DFT results

Calculations on Bi₂OTe₂ (space group No. 12) with r2SCAN+D3(BJ) yield a mean distance from the Te site to its first shell of neighbours of 3.010 Å.